{"compound": "perovskite (SrHfO₃)_8 cell with Zn occupying 1 and Ta occupying 2 of the Hf positions", "system": "lowest-energy arrangement identified, zero stress, space group P1̄", "method": "r2SCAN+rVV10", "remark": "not checked against measurements", "O contribution to the valence band maximum": 0.71, "Zn contribution to the valence band maximum": 0.24, "normalised weight w_Ta at the conduction band edge": 0.51, "normalised weight w_Hf at the conduction band edge": 0.34, "normalised weight w_O at the conduction band edge": 0.10}
{"compound": "perovskite (SrHfO₃)_8 cell with Bi occupying 1 and Li occupying 1 of the Sr positions", "system": "most stable of the arrangements considered, mechanically free, symmetry Pm", "method": "r2SCAN+rVV10", "remark": "not checked against measurements", "O contribution to the valence band maximum": 0.86, "Bi contribution to the valence band maximum": 0.10, "normalised weight w_Hf at the conduction band edge": 0.80, "normalised weight w_Sr at the conduction band edge": 0.12, "normalised weight w_O at the conduction band edge": 0.07}
{"compound": "Ruddlesden-Popper Sr4Zr3O10", "system": "(001) film at -2% biaxial strain, space group P21/c", "method": "r2SCAN+rVV10", "remark": "not checked against measurements; the Ruddlesden-Popper cell can't hold tilts that may lower it", "O contribution to the valence band maximum": 0.95, "normalised weight w_Zr at the conduction band edge": 0.77, "normalised weight w_Sr at the conduction band edge": 0.15, "normalised weight w_O at the conduction band edge": 0.09}
{"compound": "(Sc, Li) co-doped anatase TiO₂ (1 Sc_Ti + 1 Li_i in 16 f.u.)", "system": "Pmm2 symmetry, lowest in energy of the configurations tested, relaxed at zero stress", "method": "r2SCAN+rVV10", "remark": "not checked against measurements", "O contribution to the valence band maximum": 0.97, "normalised weight w_Ti at the conduction band edge": 0.97}